Computed values

BaPbHfSnO6 (I-4, #82) by SevenNet-0 (machine-learned potential) (remark: doubtful: the cell and its end members may not have kept one structure) => formation energy referenced to the I-42m phases of BaPbHf2O6 and BaPbSn2O6 -14.17 meV per atom